Computed values

Within HISS, WMoSi4C6 (P3m1, no. 156) is found to have an average DOS within approximately ±0.4 eV of the Fermi level of 0.208 states/eV per atom.
A (001)-cut slab of LiYbO2 (about 7 Å thick) was studied in r²SCAN (remark: 4f levels left out), where its ionization potential (IP) equals 4.8 eV.
Within GGA-PBEsol, Sr2P(110) surface (Fd-3m, no. 227) (11.0 Å film) is found to have a vacuum work function of 2.7 eV.
Within HSE, Pd8InAl2(100) surface (C2/m, no. 12) (6.4 Å film) is found to have an average DOS within approximately ±0.2 eV of the Fermi level of 0.328 states/eV per atom.
A strontium-for-calcium substitution (next to 7 Se) in CaAsSe3 (P1, no. 1) (25% Sr) was studied in HSE, where its a-axis lattice constant equals 6.130 Å, its lattice parameter b equals 5.794 Å, its lattice constant c equals 8.325 Å, its mean distance between the dopant and its 7 nearest neighbours equals 3.198 Å and its per-atom volume change ΔV/V_0 equals -0.327 %.
Within GGA-PBEsol, CuAl4(0001) surface (R-3m, no. 166) (11.1 Å film) is found to have a vacuum work function of 4.0 eV.
A (10-10)-cut slab of Fe3Al (about 9 Å thick ({10-10} on the underlying hexagonal axes)) was studied in MS-B86bl, where its average DOS within approximately ±0.2 eV of the Fermi level equals 0.735 states/eV per atom, its spin polarization around the Fermi energy equals -35.32 % and its highest spin moment of any atom equals 2.522 μB.
Within r²SCAN+rVV10+SOC, an ultrathin sheet of HfSnPtS6 (P312, no. 149) (4 layers) is found to have a CBM depth below vacuum of 5.1 eV.
Within TM, Y2PdSe(11-20) surface (R-3m, no. 166) (7.9 Å film) (remark: doubtful: it includes the strain energy of another functional's geometry) is found to have an E_surf of 1.2 J/m2.
Within r²SCAN+SOC, Al substituting for Sn in NiCuSn2 (P-3m1) (1 in 18) (remark: doubtful: it includes the strain energy of another functional's geometry) is found to have a ΔE_sub of 0.0 eV.
Within HSE, the (100) surface of UNCl (P4/nmm) (3.8 Å film) is found to have an ionization potential (IP) of 5.3 eV.
Mg7PbGe4 (Cm, no. 8) (far pair) was studied in PET-OMat-S (machine-learned potential) (remark: doubtful: the cells may differ in a second way, such as a distortion that only some of them made, so their differences needn't come from the stated change), where its binding energy E_b of the defect pair (negative for attraction) equals -1.003 eV.
Se substituting for S in AgCu2TiS4 (I-42m) (1 in 16) was studied in GGA-PBEsol, where its average DOS within approximately ±0.4 eV of the Fermi level equals 0.615 states/eV per atom.
Within r²SCAN, a platinum-for-iridium substitution (site 2 of 2) in RuIr3 (I4/mmm, no. 139) (1 in 24) is found to have an average DOS within approximately ±0.4 eV of the Fermi level of 0.871 states/eV per atom.
Within OFR2, an antimony-for-tellurium substitution (site 1 of 2) in Cu2ZnSiSTe3 (Cm, no. 8) (1 in 12) (remark: doubtful: it includes the strain energy of another functional's geometry) is found to have a ΔE_sub of 0.9 eV.
The (100) surface of Zr2FeSi2 (P4/mbm) (12.3 Å film) was studied in GGA-PBEsol, where its E_surf equals 2.3 J/m2.